compound; case; method; remark; result
amorphous In-Ga-Zn oxide (In:Ga:Zn = 10:1:1); "O atom (bonded to 2 In and 1 Ga; 3.23 Å from the defect) at an O vacancy (charge 0; the missing O was bonded to 2 In and 1 Ga; nearest metals Ga at 1.8 Å, In at 2.1 Å, In at 2.6 Å, In at 3.1 Å and In at 3.2 Å)"; r2SCAN; "not checked against measurements; a learned potential made the glass; it may ionize in a larger cell; with the core hole its sign may differ"; "O 1s binding energy shift in the initial-state approximation, relative to the O mean in the pristine film -0.17 eV; initial-state O 1s core-level binding energy shift relative to the same atom in the defect-free structure -0.06 eV"
amorphous 3:1:1 indium-gallium-zinc oxide; "O atom (bonded to 2 In and 2 Zn; 3.33 Å from the defect) at interstitial H (charge -1; as a hydroxyl; nearest metals In at 2.7 Å, In at 2.8 Å, In at 2.9 Å, In at 3.0 Å and Zn at 3.1 Å)"; r2SCAN; "not checked against measurements; a learned potential made the glass; metals trap two of the electrons, and in HSE06 such forms are almost never as stable as charge +1; includes a lasting rearrangement of the glass; without the cell's charged background, about 0.2 eV higher per unit of positive charge; with the core hole its sign may differ"; "O 1s binding energy shift in the initial-state approximation, relative to the O mean in the pristine film 0.02 eV; initial-state O 1s core-level binding energy shift relative to the same atom in the defect-free structure 0.00 eV"
non-crystalline In-Ga oxide of metal composition In:Ga = 3:1; O atom (neighbours Ga at 1.82 Å (which has 4 O), In at 2.06 Å (5 O), In at 2.22 Å (6 O)), defect-free, melt-quenched sample 4; r2SCAN; "not checked against measurements; a learned potential made the glass"; O 1s binding energy shift in the initial-state approximation, relative to the O mean in the pristine film 0.34 eV
amorphous 2:1:1 indium-gallium-zinc oxide; "O atom (neighbours Ga at 1.84 Å (which has 4 O), In at 2.13 Å (6 O), In at 2.19 Å (6 O); 2.58 Å from the defect) at interstitial H (charge -1; as H on metal; nearest metals In at 1.8 Å, Ga at 2.6 Å, Zn at 2.7 Å, Zn at 2.7 Å and In at 2.7 Å)"; r2SCAN; "not checked against measurements; a learned potential made the glass; usually not the lowest form at this charge; includes a lasting rearrangement of the glass; without the cell's charged background, about 0.2 eV higher per unit of positive charge; with the core hole its sign may differ"; "O 1s binding energy shift in the initial-state approximation, relative to the O mean in the pristine film -0.55 eV; initial-state O 1s core-level binding energy shift relative to the same atom in the defect-free structure -0.95 eV"
amorphous 3:1:2 indium-gallium-zinc oxide; "O atom (bonded to 2 In, 1 Ga and 1 Zn; 3.80 Å from the defect) at interstitial H (charge -1; as a hydroxyl; nearest metals In at 2.6 Å, In at 2.6 Å, Ga at 2.7 Å, Zn at 2.8 Å and In at 3.1 Å)"; r2SCAN; "not checked against measurements; a learned potential made the glass; it may ionize in a larger cell; metals trap two of the electrons, and in HSE06 such forms are almost never as stable as charge +1; without the cell's charged background, about 0.2 eV higher per unit of positive charge; with the core hole its sign may differ"; "O 1s binding energy shift in the initial-state approximation, relative to the O mean in the pristine film -0.18 eV; initial-state O 1s core-level binding energy shift relative to the same atom in the defect-free structure -0.31 eV"
non-crystalline Ga-Zn oxide of metal composition Ga:Zn = 1:5; "O atom (bonded to 1 Ga and 3 Zn; 2.87 Å from the defect) at an O vacancy holding two H (charge 0; as two H on metals; the missing O was bonded to 2 Ga and 1 Zn; nearest metals Ga at 1.7 Å, Zn at 1.9 Å, Ga at 2.9 Å, Zn at 3.4 Å and Zn at 3.6 Å)"; r2SCAN; "not checked against measurements; a learned potential made the glass; includes a lasting rearrangement of the glass; with the core hole its sign may differ"; "O 1s binding energy shift in the initial-state approximation, relative to the O mean in the pristine film 0.19 eV; initial-state O 1s core-level binding energy shift relative to the same atom in the defect-free structure -0.28 eV"
non-crystalline In-Zn oxide of metal composition In:Zn = 1:3; "O atom (neighbours Zn at 1.89 Å (which has 3 O), In at 2.09 Å (4 O), In at 2.13 Å (6 O); 3.0 Å from the defect) at an O vacancy holding one H (charge -1; as H on metal; the missing O was bonded to 1 In and 3 Zn; nearest metals Zn at 2.0 Å, Zn at 2.1 Å, Zn at 2.4 Å, In at 2.5 Å and Zn at 3.1 Å)"; r2SCAN; "not checked against measurements; a learned potential made the glass; it may ionize in a larger cell; metals trap two of the electrons, and in HSE06 such forms are almost never as stable as charge +1; includes a lasting rearrangement of the glass; without the cell's charged background, about 0.2 eV higher per unit of positive charge; with the core hole its sign may differ"; "O 1s binding energy shift in the initial-state approximation, relative to the O mean in the pristine film -0.55 eV; initial-state O 1s core-level binding energy shift relative to the same atom in the defect-free structure -0.53 eV"
a-InGaZnO4 obtained at a quenching rate of 3 K ps⁻¹; "O atom (bonded to 1 In and 2 Ga; 2.63 Å from the defect) at an O vacancy holding two H (charge 0; as two H on metals; the missing O was bonded to 2 In and 1 Ga; nearest metals Ga at 1.9 Å, In at 2.0 Å, In at 2.5 Å, Zn at 3.1 Å and Ga at 3.4 Å)"; r2SCAN; "not checked against measurements; a learned potential made the glass; with the core hole its sign may differ"; "O 1s binding energy shift in the initial-state approximation, relative to the O mean in the pristine film -0.33 eV; initial-state O 1s core-level binding energy shift relative to the same atom in the defect-free structure 0.11 eV"
amorphous Ga2O3; "O atom (bonded to 2 Ga; 3.56 Å from the defect) at interstitial H (charge +1; as a hydroxyl; nearest metals Ga at 2.4 Å, Ga at 2.5 Å, Ga at 2.7 Å, Ga at 3.1 Å and Ga at 3.3 Å)"; r2SCAN; "not checked against measurements; a learned potential made the glass; includes a lasting rearrangement of the glass; without the cell's charged background, about 0.2 eV higher per unit of positive charge; with the core hole its sign may differ"; "O 1s binding energy shift in the initial-state approximation, relative to the O mean in the pristine film -0.31 eV; initial-state O 1s core-level binding energy shift relative to the same atom in the defect-free structure 0.21 eV"
amorphous 1:1:4 indium-gallium-zinc oxide; "O atom (bonded to 1 Ga and 3 Zn; 3.42 Å from the defect) at interstitial H (charge +1; as a hydroxyl; nearest metals Zn at 2.3 Å, Zn at 2.5 Å, Zn at 2.5 Å, In at 2.6 Å and Ga at 2.7 Å)"; r2SCAN; "not checked against measurements; a learned potential made the glass; without the cell's charged background, about 0.2 eV higher per unit of positive charge; with the core hole its sign may differ"; "O 1s binding energy shift in the initial-state approximation, relative to the O mean in the pristine film 0.69 eV; initial-state O 1s core-level binding energy shift relative to the same atom in the defect-free structure -0.03 eV"
amorphous 4:1:1 indium-gallium-zinc oxide; "O atom (bonded to 4 In; 2.92 Å from the defect) at an O vacancy holding one H (charge -1; as H on metal; the missing O was bonded to 1 In and 2 Ga; nearest metals Zn at 1.7 Å, In at 1.8 Å, In at 2.3 Å, In at 2.4 Å and Ga at 3.5 Å)"; r2SCAN; "not checked against measurements; a learned potential made the glass; metals trap two of the electrons, and in HSE06 such forms are almost never as stable as charge +1; without the cell's charged background, about 0.2 eV higher per unit of positive charge; with the core hole its sign may differ"; "O 1s binding energy shift in the initial-state approximation, relative to the O mean in the pristine film 0.10 eV; initial-state O 1s core-level binding energy shift relative to the same atom in the defect-free structure -0.08 eV"
non-crystalline In-Zn oxide of metal composition In:Zn = 2:1; "O atom (bonded to 4 In; 3.91 Å from the defect) at an O vacancy (charge +2; the missing O was bonded to 3 In; nearest metals In at 2.2 Å, In at 2.2 Å, In at 2.8 Å, In at 3.3 Å and In at 3.6 Å)"; r2SCAN; "not checked against measurements; a learned potential made the glass; includes a lasting rearrangement of the glass; without the cell's charged background, about 0.2 eV higher per unit of positive charge; with the core hole its sign may differ"; "O 1s binding energy shift in the initial-state approximation, relative to the O mean in the pristine film 0.30 eV; initial-state O 1s core-level binding energy shift relative to the same atom in the defect-free structure -0.19 eV"